DFT results

monoclinic RbK5Cl6 in C2/m, (010)-oriented surface, 20.0 Å film by SevenNet-l3i5 (machine-learned potential) → surface energy per unit area 0.3 J/m²
β-SbO2 in C2/c, (001)-oriented surface, 11.7 Å film by PET-OMAD-S (machine-learned potential) → surface energy per unit area 1.3 J/m²
WC-type NbN in P-6m2, (11-20)-oriented surface, 8.8 Å film by GGA-PBE (remark: doubtful: it includes the strain energy of another functional's geometry) → surface energy per unit area 3.0 J/m²
rhombohedral TiTaC2 in R-3m, (10-10)-oriented surface, 4.5 Å film by GGA-PBEsol → surface energy per unit area 4.5 J/m²
tetragonal PbSn4Se5 in I4/mmm, (100)-oriented surface, 4.2 Å film by PET-OMAD-S (machine-learned potential) → surface energy per unit area 0.2 J/m²
tetragonal Fe2CoO3 in I4/mmm, (001)-oriented surface, 12.6 Å film by GGA-PBE (remark: doubtful: it includes the strain energy of another functional's geometry) → surface energy per unit area 0.5 J/m²
RbHg2 in Imma, (100) surface, 5.3 Å film by r²SCAN (remark: doubtful: it includes the strain energy of another functional's geometry) → surface energy per unit area 0.3 J/m²
B2 NiAl, (110)-oriented surface, 4.0 Å film by GGA-PBE (remark: doubtful: it includes the strain energy of another functional's geometry) → surface energy per unit area 1.8 J/m²
orthorhombic ZrSi2 in Fddd, (110)-oriented surface, 6.6 Å film by r²SCAN → surface energy per unit area 2.0 J/m²
orthorhombic TiWO5 in Pmn21, (100)-oriented surface, 3.8 Å film by r²SCAN → surface energy per unit area 0.5 J/m²
hexagonal Na6SbBi in P-6m2, (11-20)-oriented surface, 10.9 Å film by MACE-MPA-0 (machine-learned potential) → surface energy per unit area 0.3 J/m²
orthorhombic ZrGe2SiO8 in Cmmm, (100)-oriented surface, 9.3 Å film by SevenNet-l3i5 (machine-learned potential) → surface energy per unit area 0.8 J/m²